Simulation summary

gaseous AsMe2(iPr), name: isopropyldimethylarsine; binary-encounter-Bethe (BEB) theory on G0W0 levels//ωB97X-D3(BJ) (remark: not checked against measurements); Maxwell-averaged electron ionisation rate coefficient ⟨σv⟩ at Te = 2 eV 6.7e-16 m³/s; Maxwell-averaged electron ionisation rate coefficient ⟨σv⟩ at Te = 3 eV 4.9e-15 m³/s; Maxwell-averaged electron ionisation rate coefficient ⟨σv⟩ at Te = 5 eV 3e-14 m³/s; Maxwell-averaged electron ionisation rate coefficient ⟨σv⟩ at Te = 10 eV 1.5e-13 m³/s
gaseous InHMe, name: hydrido(methyl)indium; binary-encounter-Bethe (BEB) theory on G0W0 levels//ωB97X-D3(BJ) (remark: not checked against measurements); Maxwell-averaged electron ionisation rate coefficient ⟨σv⟩ at Te = 2 eV 6.7e-16 m³/s; Maxwell-averaged electron ionisation rate coefficient ⟨σv⟩ at Te = 3 eV 3.6e-15 m³/s; Maxwell-averaged electron ionisation rate coefficient ⟨σv⟩ at Te = 5 eV 1.7e-14 m³/s; Maxwell-averaged electron ionisation rate coefficient ⟨σv⟩ at Te = 10 eV 7.1e-14 m³/s
gaseous GaH(NMe3), name: hydrido(trimethylamine)gallium; binary-encounter-Bethe (BEB) theory on G0W0 levels//ωB97X-D3(BJ) (remark: not checked against measurements); Maxwell-averaged electron ionisation rate coefficient ⟨σv⟩ at Te = 2 eV 1.3e-15 m³/s; Maxwell-averaged electron ionisation rate coefficient ⟨σv⟩ at Te = 3 eV 6.6e-15 m³/s; Maxwell-averaged electron ionisation rate coefficient ⟨σv⟩ at Te = 5 eV 3e-14 m³/s; Maxwell-averaged electron ionisation rate coefficient ⟨σv⟩ at Te = 10 eV 1.3e-13 m³/s
gaseous ZnEt(NH2), name: amido(ethyl)zinc; binary-encounter-Bethe (BEB) theory on G0W0 levels//ωB97X-D3(BJ) (remark: not checked against measurements); Maxwell-averaged electron ionisation rate coefficient ⟨σv⟩ at Te = 2 eV 3.6e-16 m³/s; Maxwell-averaged electron ionisation rate coefficient ⟨σv⟩ at Te = 3 eV 2.7e-15 m³/s; Maxwell-averaged electron ionisation rate coefficient ⟨σv⟩ at Te = 5 eV 1.6e-14 m³/s; Maxwell-averaged electron ionisation rate coefficient ⟨σv⟩ at Te = 10 eV 8.2e-14 m³/s
gaseous RuO2Cl2, name: dichlorodioxoruthenium; binary-encounter-Bethe (BEB) theory on G0W0 levels//ωB97X-D3(BJ) (remark: not checked against measurements); Maxwell-averaged electron ionisation rate coefficient ⟨σv⟩ at Te = 2 eV 2e-16 m³/s; Maxwell-averaged electron ionisation rate coefficient ⟨σv⟩ at Te = 3 eV 2e-15 m³/s; Maxwell-averaged electron ionisation rate coefficient ⟨σv⟩ at Te = 5 eV 1.6e-14 m³/s; Maxwell-averaged electron ionisation rate coefficient ⟨σv⟩ at Te = 10 eV 8.9e-14 m³/s
gaseous RuFCl2, name: dichlorofluororuthenium; binary-encounter-Bethe (BEB) theory on G0W0 levels//ωB97X-D3(BJ) (remark: not checked against measurements); Maxwell-averaged electron ionisation rate coefficient ⟨σv⟩ at Te = 2 eV 2.3e-16 m³/s; Maxwell-averaged electron ionisation rate coefficient ⟨σv⟩ at Te = 3 eV 2.2e-15 m³/s; Maxwell-averaged electron ionisation rate coefficient ⟨σv⟩ at Te = 5 eV 1.6e-14 m³/s; Maxwell-averaged electron ionisation rate coefficient ⟨σv⟩ at Te = 10 eV 8.5e-14 m³/s
gaseous RuCl2, name: ruthenium dichloride; binary-encounter-Bethe (BEB) theory on G0W0 levels//ωB97X-D3(BJ) (remark: not checked against measurements); Maxwell-averaged electron ionisation rate coefficient ⟨σv⟩ at Te = 2 eV 3e-16 m³/s; Maxwell-averaged electron ionisation rate coefficient ⟨σv⟩ at Te = 3 eV 2.7e-15 m³/s; Maxwell-averaged electron ionisation rate coefficient ⟨σv⟩ at Te = 5 eV 1.8e-14 m³/s; Maxwell-averaged electron ionisation rate coefficient ⟨σv⟩ at Te = 10 eV 9.2e-14 m³/s
gaseous GaFBr, name: bromofluorogallium; binary-encounter-Bethe (BEB) theory on G0W0 levels//ωB97X-D3(BJ) (remark: not checked against measurements); Maxwell-averaged electron ionisation rate coefficient ⟨σv⟩ at Te = 2 eV 2.2e-16 m³/s; Maxwell-averaged electron ionisation rate coefficient ⟨σv⟩ at Te = 3 eV 1.8e-15 m³/s; Maxwell-averaged electron ionisation rate coefficient ⟨σv⟩ at Te = 5 eV 1.2e-14 m³/s; Maxwell-averaged electron ionisation rate coefficient ⟨σv⟩ at Te = 10 eV 5.8e-14 m³/s